Computed values

PET-MAD-S 1.6 (machine-learned potential) gives the (001) face of η-AuSn4 (space group Ccce) (film 10.0 angstroms in thickness) a surface energy of 0.44 J/m2.

PET-OMat-S (machine-learned potential) gives the (010) face of PtNiCu2 (space group C2/m) (film 7.9 angstroms in thickness) a surface energy of 1.98 J/m2.

GGA-PBE predicts that the (0001) face of ruthenium (Ru) (film 8.6 angstroms in thickness) has a surface energy of 2.65 J/m2.

GGA-PBE predicts that the (0001) face of tin dioxide (SnO2) (space group P3221) (film 10.6 angstroms in thickness) has a surface energy of 0.47 J/m2.

rigid-ion Morse (force field) gives the (100) face of MgZn2O3 (space group C2) (film 4.8 angstroms in thickness) a surface energy of 1.29 J/m2.

GGA-PBEsol gives the (11-20) surface of GeSiCSn (space group R3m) (5.6 Å film) a surface energy of 1.23 J/m2.

PET-OMAD-S (machine-learned potential) gives the (11-20) face of MgBC (space group P-6m2) (film 4.3 angstroms in thickness) a surface energy of 1.72 J/m2.

GGA-PBEsol predicts that the (001) face of rocksalt cadmium sulphide (film 10.8 angstroms in thickness) has a surface energy of 0.37 J/m2.

SevenNet-l3i5 (machine-learned potential) gives the (11-20) face of TaNbC2 (space group R-3m) (film 6.2 angstroms in thickness) a surface energy of 2.47 J/m2.

SevenNet-0 (machine-learned potential) gives the (11-20) face of delafossite PdCoO2 (film 4.2 angstroms in thickness) a surface energy of 0.71 J/m2.

GGA-PBEsol gives the (110) face of gamma-copper iodide (space group F-43m) (film 4.2 angstroms in thickness) a surface energy of 0.16 J/m2.

GGA-PBEsol predicts that the (101) surface of ThCr2Si2-type SrCo2P2 (space group I4/mmm) (3.5 Å film) has a surface energy of 1.40 J/m2.